Calculated properties

## amorphous InGaZnO4, O atom (neighbours Ga at 1.92 Å (which has 4 O), Ga at 2.12 Å (5 O), In at 2.16 Å (5 O), In at 2.22 Å (5 O); 3.6 Å from the defect) at interstitial H (charge -1; as H on metal; nearest metals Zn at 1.7 Å, In at 1.9 Å, Zn at 2.6 Å, Zn at 3.4 Å and Ga at 3.4 Å)
HSE06 ΔSCF on r2SCAN geometries results
remark: not checked against measurements; a learned potential made the glass; usually not the lowest form at this charge; without the cell's charged background, about 0.2 eV higher per unit of positive charge
O 1s core-level binding energy shift relative to the O average in the defect-free film: 0.77 eV

## ZrO2, tetragonal, S.G. P42/nmc, N on 3.12% of anion sites, compensating O vacancies on 1.56% of O sites, sharing the in-plane lattice of the polar phase's (111) film at -2% biaxial strain, in the orientation where its own energy is lowest, Zr32O61N2 computational cell
r2SCAN results
remark: the same calculation in r2SCAN+rVV10 missed its lab check; the tetragonal cell is distorted, and is tetragonal only on average
average low-frequency dielectric constant at constant strain: 60.9
static ε^S33 in the film frame, fourfold axis at ~55° to the film normal: 94.6
lowest principal static dielectric constant at constant strain: 19.6
middle principal static relative permittivity at fixed strain: 38.8
largest principal low-frequency dielectric constant, clamped (fixed strain): 124.4

## isolated system of one neutral nitrogen atom and one neutral molybdenum atom, zero of energy at infinitely separated atoms, lowest electronic state obtained
scalar-relativistic r2SCAN results
remark: not checked against measurements
V(r = 0.45 Å): 823.8 eV
V(r = 0.5 Å): 611.9 eV
V(r = 0.6 Å): 349.5 eV
V(r = 0.7 Å): 199.6 eV
V(r = 0.8 Å): 110.9 eV
V(r = 0.9 Å): 60.52 eV

## amorphous SiCN:H with a hydrogen content of 39 at.% (simulation cell Si36N22C28H54), reaction Si-H + HCl → Si-Cl + H2 of one molecule with one Si-H bond, at one 1.5 Å bond picked for a low transition state, with the attacked Si bonded to 1 H, 2 N and 1 C, and the leaving H to 1 Si, at the transition state
r2SCAN+rVV10 results
remark: the glass is a bond-switching model
imaginary frequency (rest of the glass fixed): 323 1/cm
Si(attacked)–H(leaving) distance: 2.14 Å
distance between the attacked Si and the Cl of the molecule: 3.60 Å
distance between the Cl of the molecule and the transferred H: 2.09 Å
H–H distance between the leaving and transferred atoms: 0.78 Å

## isolated system of one neutral argon atom and one neutral silver atom, zero of energy at infinitely separated atoms, lowest electronic state obtained
scalar-relativistic LDA results
remark: not checked against measurements
V(r = 1.2 Å): 51.02 eV
V(r = 1.3 Å): 33.78 eV
V(r = 1.4 Å): 22.27 eV
V(r = 1.5 Å): 14.56 eV
V(r = 1.6 Å): 9.444 eV
V(r = 1.8 Å): 3.882 eV

## alpha-quartz SiO2 (P3221), interstitial Si, charge +1, spin 1/2, about C1 symmetry, nucleus: O with 2 Si at 1.61 to 1.63 Å, 1.61 Å from the atom with the most spin
r2SCAN on HSE06 geometries results
remark: the state is in doubt; in a test radical the isotropic part was over 25% off the all-electron value
isotropic hyperfine parameter a for ¹⁷O: -11.8 MHz
b(¹⁷O) in A∥ = a + 2b: -12.0 MHz

## CH3CHO adsorbed on the Ir (111) facet
r2SCAN+rVV10//rev-vdW-DF2 results
remark: the same calculation in rev-vdW-DF2 missed its lab check on binding energies
ΔG of adsorption at 200 °C and a pressure of 10 Pa, harmonic adsorbate model: 0.21 eV
ΔG of adsorption at 300 °C and a pressure of 10 Pa, harmonic adsorbate model: 0.49 eV
ΔG of adsorption at 400 °C and a pressure of 10 Pa, harmonic adsorbate model: 0.76 eV

## NaCl-type MgO, epitaxial (111) film, +2% in-plane biaxial strain, R-3m symmetry, axes apc ≤ bpc ≤ cpc
LDA results
remark: not checked against measurements
length of lattice vector a: 4.207 Å
length of lattice vector b: 4.207 Å
c-axis length: 4.207 Å
unit-cell volume per formula unit (V/Z): 18.60 Å³
maximum deviation from 90° of the angles between lattice vectors: 1.0 °